Zn(NO3)2 (R-3) by r2SCAN+rVV10 => formation enthalpy -0.6 eV atom⁻¹; vs observed: Zn(NO3)2 (Pa-3): formation enthalpy -483.7 kJ/mol (298 K)
Li2GeO3 (Cmc21) by r²SCAN => mass density 3.53 g/cm³, energy relative to competing phases 5 meV per atom, energy of cohesion 4.72 eV atom⁻¹; vs observed: density 3.53 g/cm³ (294 K)
HfOsP (P-62m) by r²SCAN => formation enthalpy -1.0 eV atom⁻¹
RbCuO (Cmcm) by HSE => calculated band gap E_g 2.2 eV